First-principles data

Crystal & Space group & Functional & Distance from ruthenium to the furthest atom in its first coordination sphere [Å] \\
\hline
RuCo$_2$PtAl$_4$ & No. 65 & PBEsol & 2.547 \\